Calculated properties

r²SCAN gives Rh2Si on Si(001), with W segregated at the interface an interface energy of 0.53 J m-2.
r²SCAN+rVV10 predicts that HfN(100) covered by t-ZrO2(001) (distorted by relaxation) (remark: an idealized interface; this method failed its lab check) has a relaxed-ion interfacial 1/C of -0.4 m²/F and a ΔEOT in the static (relaxed-ion) limit of -0.1 Å.
r²SCAN with HSE06 band edges predicts that GdB6 on Ge(110) (remark: this method failed its lab check; 4f levels left out) has an n-type Schottky barrier of 0.39 eV and a p-type Schottky barrier of 0.26 eV.
r²SCAN+rVV10 with HSE06 band edges predicts that P6/mmm BaAg5(11-21) on Pmc21 AlInN2(010) [wurtzite (10-10)] (remark: this method failed a lab check: a barrier's change between two metals on one substrate) has an n-type Schottky barrier of 1.08 eV and a p-type Schottky barrier of 1.44 eV.